Simulation summary

Within r²SCAN+rVV10, Co substituting for Mo in Mo2C in P-31m (1 in 18) is found to have a substitution energy E_sub of 1.14 eV. Within r²SCAN+D3(BJ), Cd substituting for Ta (6-fold site) in Ta3B2 in P4/mbm (1 in 24) is found to have a substitution energy E_sub of 4.95 eV. Ga substituting for Sn in SnSi5C6 in P-4m2 (1 in 4) was studied in DFT (PBEsol), where its substitution energy E_sub equals -0.66 eV. Within PET-MAD-S 1.6 (machine-learned potential), Hg substituting for Cu in Cu2InGaS4 in I-42m (1 in 8) is found to have a substitution energy E_sub of 1.39 eV. The Ir_{In} defect in AuIn2 in No. 225 (1-in-16 replacement) was studied in HSE06 hybrid DFT (remark: doubtful: it includes the strain energy of another functional's geometry), where its substitution energy E_sub equals 2.10 eV. The Gd_{La} defect (13-fold site) in La3Zn2 in No. 139 (1-in-15 replacement) was studied in HSE06 hybrid DFT (remark: doubtful: it includes the strain energy of another functional's geometry), where its substitution energy E_sub equals 0.03 eV. Zr substituting for Ca in Ca6Ag16N in Im-3m (1 in 12) was studied in PET-OMat-S (machine-learned potential), where its substitution energy E_sub equals 0.89 eV. The Ti_{Hf} defect (site 1 of 3) in Hf5RuZn4 in No. 123 (1-in-20 replacement) was studied in MACE-MPA-0 (machine-learned potential), where its substitution energy E_sub equals 0.07 eV. Within HSE06 hybrid DFT, the Mn_{Fe} defect in FePdNi2N in No. 123 (1-in-6 replacement) (remark: doubtful: it includes the strain energy of another functional's geometry) is found to have a substitution energy E_sub of -0.59 eV. The Zn_{Ga} defect (site 1 of 4) in Ga2AlNP2 in No. 8 (1-in-12 replacement) was studied in r2SCAN meta-GGA, where its substitution energy E_sub equals 0.65 eV. The Tl_{Ga} defect in chalcopyrite CuGaSe2 in No. 122 (1-in-8 replacement) was studied in HSE06 hybrid DFT (remark: doubtful: it includes the strain energy of another functional's geometry), where its substitution energy E_sub equals 1.38 eV. Within PBEsol+D3(BJ), the Sb_{Te} defect (site 5 of 6) in MgZn5Te6 in No. 156 (1-in-18 replacement) (remark: doubtful: it includes the strain energy of another functional's geometry) is found to have a substitution energy E_sub of 1.50 eV. The Bi_{Sn} defect (site 2 of 4) in Sn4GeS4Se6 in No. 156 (1-in-12 replacement) was studied in r²SCAN+D3(BJ), where its substitution energy E_sub equals 1.18 eV. The Sb_{Te} defect (site 1 of 3) in Cd6STe5 in No. 21 (1-in-20 replacement) was studied in PET-OMat-S (machine-learned potential), where its substitution energy E_sub equals 1.27 eV. Within DFT (PBEsol), the Hg_{Al} defect (next to 2 N) in Ga3Al2N2As3 in No. 8 (1-in-8 replacement) (remark: doubtful) is found to have a substitution energy E_sub of 2.05 eV. Within HSE06 hybrid DFT, the Nb_{Ta} defect in TaNi3 in No. 194 (1-in-6 replacement) is found to have a substitution energy E_sub of 0.26 eV. The Sn_{Al} defect in Ga5AlAs2Sb4 in No. 6 (1-in-4 replacement) was studied in DFT (PBEsol) (remark: doubtful), where its substitution energy E_sub equals 0.65 eV. The Se_{S} defect (site 4 of 6) in CdS in No. 8 (1-in-24 replacement) was studied in r²SCAN+D4, where its substitution energy E_sub equals 0.27 eV. The Ti_{Li} defect (site 2 of 2) in Föppl-structure LiO (1-in-16 replacement) was studied in r2SCAN meta-GGA, where its substitution energy E_sub equals -5.56 eV. The As_{Ge} defect (site 1 of 3) in ZrTiNi2Ge4 in No. 99 (1-in-16 replacement) was studied in DFT-LDA (remark: doubtful: it includes the strain energy of another functional's geometry), where its substitution energy E_sub equals -0.30 eV. The Zr_{Ca} defect in CaIr2Sn2 in No. 67 (1-in-6 replacement) was studied in HSE06 hybrid DFT (remark: doubtful: it includes the strain energy of another functional's geometry), where its substitution energy E_sub equals 0.58 eV. The In_{Al} defect in Pd2Au2Al in No. 139 (1-in-5 replacement) was studied in r²SCAN+D3(BJ), where its substitution energy E_sub equals 1.29 eV. Within PET-OMAD-S (machine-learned potential), Cu substituting for Pt in A15 Mo3Pt in Pm-3n (1 in 8) is found to have a substitution energy E_sub of 0.98 eV. Within r²SCAN+SOC, the Pd_{Ru} defect in Mg2RuPt9 in No. 123 (1-in-4 replacement) (remark: doubtful: it includes the strain energy of another functional's geometry) is found to have a substitution energy E_sub of -0.49 eV. Within DFT-LDA, the Be_{Cu} defect in roquesite (CuInS2) (1-in-8 replacement) (remark: doubtful: it includes the strain energy of another functional's geometry) is found to have a substitution energy E_sub of -0.17 eV. Within r2SCAN meta-GGA, the Mg_{Sc} defect in BaSc2Pt2 in No. 139 (1-in-10 replacement) is found to have a substitution energy E_sub of 0.22 eV. Within HSE06 hybrid DFT, the Pb_{Ta} defect in TaAs in No. 109 (1-in-18 replacement) (remark: doubtful: it includes the strain energy of another functional's geometry) is found to have a substitution energy E_sub of 5.27 eV. The Ti_{Ca} defect in CaMgY2Au4 in No. 166 (1-in-4 replacement) was studied in vdW-DF2 (remark: doubtful: it includes the strain energy of another functional's geometry), where its substitution energy E_sub equals 1.64 eV. Within r2SCAN meta-GGA, the Cu_{Ni} defect in RuCo2NiAl4 in No. 5 (1-in-4 replacement) (remark: doubtful: it includes the strain energy of another functional's geometry) is found to have a substitution energy E_sub of 0.94 eV. Within r2SCAN meta-GGA, the Zn_{Tl} defect in KTlSe3 in No. 36 (1-in-8 replacement) (remark: doubtful) is found to have a substitution energy E_sub of 1.06 eV. Within HSE06 hybrid DFT, the Ru_{Pt} defect in Cu3Au-type PtCu3 (1-in-8 replacement) (remark: doubtful: it includes the strain energy of another functional's geometry) is found to have a substitution energy E_sub of 2.19 eV. Within r²SCAN+rVV10, the Co_{Pd} defect in Zr2Pd2InSb in No. 122 (1-in-8 replacement) (remark: doubtful: it includes the strain energy of another functional's geometry) is found to have a substitution energy E_sub of 1.16 eV.